When an O atom (bonded to 3 In and 1 Zn; to 4 In and 1 Zn without the defect; 3.09 Å from the defect) at interstitial H (charge -1; as H on metal; nearest metals In at 2.0 Å, In at 2.1 Å, In at 2.8 Å, In at 3.0 Å and Zn at 3.0 Å) in amorphous indium zinc oxide with an atomic In:Zn ratio of 2:1 is calculated with r2SCAN meta-GGA (remark: such values missed their lab check; a learned potential made the glass; usually not the lowest form at this charge; includes a lasting rearrangement of the glass), the nuclear quadrupole coupling constant C_Q of ¹⁷O is 1.13 MHz and the asymmetry parameter of the nuclear quadrupole interaction is 0.38.
We ran r2SCAN meta-GGA on the V<sub>Mg</sub> defect in cubic MgO (space group Fm-3m, No. 225) (overall spin moment 2 μB when the defect charge is 0, 1 μB when it is -1) (remark: less sure for a partly filled level; from an extrapolated curve; such barriers missed their lab check, and real ones can be far lower) and found that its E<sub>b</sub>,p (classical, CC diagram, q = -1 before capture) is 0.02 eV and its E<sub>b</sub> (Marcus), hole capture, q = -1 is 0.02 eV.
When Pd on Si's site in 4H-SiC (space group P63mc) (4H polytype, charge -1, spin 3/2, on the hexagonal site of Si, about C3v symmetry, nucleus: Pd with 4 C at 2.08 to 2.09 Å, part of the defect and with the most spin) is calculated with PBEsol on HSE06 geometries (remark: transition-metal guests' couplings missed their lab check; the orbital term is left out, and may be large), the anisotropic hyperfine parameter b for ¹⁰⁵Pd (A∥ = a + 2b) is 0.42 MHz.
When the recoil ejection of HfF from the surface of m-HfO<sub>2</sub>(-111) fluorinated to 18.3 F atoms/nm² (outward-normal kick to the whole HfF group incl. shared ligands, 3 Hf-O, 3 Hf-F and 1 F-Hf bonds to the surface, Hf 2.23 Å below the highest atom, 1.31 nm² cell, 0 K, one trajectory, 22.28 eV recoil, departing fragment = kicked atoms plus ligands that stayed on them, minus any that broke away) is calculated with r2SCAN molecular dynamics, the out-of-plane kinetic energy of the departing fragment at 12.83 fs is 19.88 eV, the out-of-plane kinetic energy of the departing fragment at 23.14 fs is 17.54 eV, the out-of-plane kinetic energy of the departing fragment at 36.39 fs is 15.12 eV, the out-of-plane kinetic energy of the departing fragment at 50.23 fs is 12.84 eV, the out-of-plane kinetic energy of the departing fragment at 65.19 fs is 9.94 eV and the out-of-plane kinetic energy of the departing fragment at 82.41 fs is 6.58 eV.
We ran HSE06-D3(BJ)//r2SCAN+rVV10 on the ligand transfer Cl* + Al(CH3)3 → CH3* + AlCl(CH3)2, which hands CH3 to a top La atom (originally bonded to 8 Cl) on LaCl<sub>3</sub>(10-10) (surface area of 1.96 nm² per cell) (remark: not checked against measurements) and found that its E<sub>ads</sub> before reaction (negative = bound) is -1.03 eV, its ΔE (separated reactants → separated products) is 1.05 eV, its energy of reaction from the isolated reactants to the adsorbed products, without desorption is 0.30 eV and its E<sub>des</sub> of the gaseous product is 0.75 eV.
When N(CH<sub>3</sub>)<sub>2</sub> transfer from adsorbed Al(N(CH<sub>3</sub>)<sub>2</sub>)2F to the Al-terminated Ni<sub>2</sub>Al<sub>3</sub>(10-11) surface to leave adsorbed Al(N(CH<sub>3</sub>)<sub>2</sub>)F is calculated with RPBE//rev-vdW-DF2 (remark: this method puts whole depositions too far uphill), the energy change of the surface reaction, each species adsorbed on its own is 0.05 eV.
We ran RPBE//rev-vdW-DF2 on HCOOH on O/Mo(110) at an O precoverage of 6.2 atoms/nm² (in-plane cell area 1.12 nm²) (remark: the same calculation in rev-vdW-DF2 missed its lab check on clean surfaces) and found that its adsorption energy E<sub>ads</sub> (negative = bound) is -0.18 eV and its shift in adsorption energy vs. the clean surface (positive if weaker) is 0.49 eV.
We ran r2SCAN + T-matrix and Boltzmann transport on interstitial Pt in zinc-blende GaAs (space group F-43m) (neutral, 1e20 defects/cm³) (remark: this method missed its lab check; rough, as an atom is too loosely held to be harmonic) and found that its lattice thermal conductivity κ<sub>L</sub> at 200 K is 20.1 W/(m·K), its lattice thermal conductivity κ<sub>L</sub> at 400 K is 13.7 W/(m·K) and its lattice thermal conductivity κ<sub>L</sub> at 600 K is 10.3 W/(m·K).
We ran transition-state theory with Eckart tunneling on PBE0-D3(BJ)//ωB97X-D3(BJ) on the gas-phase protolysis Pt(CH3)3Cp + CH3C(O)OH → Pt(CH3C(O)O)(CH3)2Cp + CH4 (remark: the same calculation in ωB97M-V missed its lab check on rates) and found that its base-10 logarithm of the limiting high-pressure rate constant k<sub>∞</sub> in cm³ molecule⁻¹ s⁻¹ at 100 °C is -31.0, its base-10 logarithm of the limiting high-pressure rate constant k<sub>∞</sub> in cm³ molecule⁻¹ s⁻¹ at 200 °C is -27.9, its base-10 logarithm of the limiting high-pressure rate constant k<sub>∞</sub> in cm³ molecule⁻¹ s⁻¹ at 300 °C is -25.8 and its base-10 logarithm of the limiting high-pressure rate constant k<sub>∞</sub> in cm³ molecule⁻¹ s⁻¹ at 400 °C is -24.2.
We ran transition-state theory on r2SCAN+rVV10 with PBEsol's prefactor on a single Pt atom adsorbed on Rh(111) at a biaxial strain of −3% (remark: not checked against measurements; the slab's magnetism may be an artefact) and found that its rate constant k<sub>hop</sub>(25 °C) per path, easiest direction is 8.1e+08 s⁻¹, its rate constant k<sub>hop</sub>(100 °C) per path, easiest direction is 3.7e+09 s⁻¹, its rate constant k<sub>hop</sub>(250 °C) per path, easiest direction is 2.1e+10 s⁻¹ and its rate constant k<sub>hop</sub>(400 °C) per path, easiest direction is 5.4e+10 s⁻¹.
We ran RPBE//r2SCAN+rVV10 on the etch step (*O)3SiF + H2O(g) → (*O)2SiF(OH) + *OH (H2O breaking the Si-O back bond; biaxially strained by -2%) on SiO<sub>2</sub>(101) surface in the α-cristobalite phase with a silanol number of 4.9 OH/nm² (single silanols) (simulation cell of 1.57 nm²) (remark: not checked against measurements) and found that its adsorption energy E<sub>ads</sub> before reaction (negative = exothermic) is -0.35 eV, its E<sub>rxn</sub> (product minus isolated reactants) is 0.39 eV and its reaction energy ΔE at the best site identified (product minus isolated reactants) is 0.25 eV.
When Fe on Ga's site next to interstitial H in β-Ga2O3 (space group C2/m) (on the Ga site with 6 O neighbours at a mean 2.00 Å, net spin 4 μB at charge +2 and 5 μB at charge +1) is calculated with r2SCAN + one-dimensional multiphonon theory with HSE06 coupling (remark: the pair isn't bound at some charges; other routes probably dominate; such values missed their lab check badly, and real capture can be far faster), the direct multiphonon electron capture cross-section at 300 K, charge state +2 is 5.3e-24 cm².
We ran DD-r2SCAN on the Au<sub>In</sub> defect in bixbyite In<sub>2</sub>O<sub>3</sub> (space group Ia-3, No. 206) (on In bonded to 6 O at 2.19 Å on average, magnetization 1 μB per cell at charge +1 and 0 μB per cell at charge 0, not the lowest-energy form at charge +1) (remark: one charge is never the lowest (negative U)) and found that its ε(1+/0) − E<sub>v</sub> is 1.49 eV and its E<sub>c</sub> − ε(1+/0) is 2.03 eV.
We ran PBEsol on HSE06 geometries on an O vacancy with added F (charge +1; 0.4 Å into the orthorhombic Hf0.5Zr0.5O2 from the interface; nearest its centre are F at 0.0 Å, Zr at 2.1 Å and Hf at 2.1 Å) in a stack of o-Hf<sub>0.5</sub>Zr<sub>0.5</sub>O<sub>2</sub>(100) on a-SiO<sub>2</sub> (remark: atoms' shifts narrowly missed their lab check; one small model of the interface; the alloy is an ordered stand-in) and found that its defect-induced Zr 3d core-level binding-energy shift without final-state effects, for an individual atom 2.1 Å from the defect centre is 0.40 eV, its defect-induced Hf 4f core-level binding-energy shift without final-state effects, for an individual atom 2.1 Å from the defect centre is 0.24 eV, its defect-induced O 1s BE shift without final-state effects (one atom 2.5 Å from the defect center, lower signed value of the 2 site types there) is 0.08 eV, its initial-state contribution to the defect-induced O 1s binding-energy shift ΔE<sub>B</sub> of an individual atom 2.5 Å from the defect center (algebraically higher of 2 distinct shifts at that distance) is 0.21 eV, its defect-induced O 1s core-level binding-energy shift without final-state effects, for an individual atom 2.6 Å from the defect centre is 0.20 eV and its defect-induced O 1s core-level binding-energy shift without final-state effects, for an individual atom 2.7 Å from the defect centre is -0.02 eV.
We ran DD-PBE0 on HSE06 geometries on the Li<sub>Al</sub>–Mg<sub>Al</sub> complex in wurtzite AlN (space group P6<sub>3</sub>mc, No. 186) (charge 0, spin 3/2, about Cs symmetry, nucleus: Al with 4 N at 1.86 to 1.89 Å, 1.86 Å from the atom with the most spin, mean of 2 alike) (remark: the isotropic part lacks core polarization) and found that its ²⁷Al isotropic hyperfine coupling constant is -9.20 MHz and its ²⁷Al anisotropic hyperfine constant b (A∥ = a + 2b) is 0.36 MHz.
We ran PBEsol on HSE06 geometries on Co on C's site in C (space group Fd-3m) (charge 0, spin 1/2, about C2v symmetry, nucleus: C with 4 C at 1.53 to 1.55 Å, 3.84 Å from the atom with the most spin, mean of 4 alike) and found that its isotropic ¹³C hyperfine coupling constant is 7.85 MHz, its dipolar part of the ¹³C hyperfine interaction, (A∥ − A<sub>iso</sub>)/2 is 1.19 MHz and its net unpaired spin inside the atomic Voronoi polyhedron is 0.008 electrons.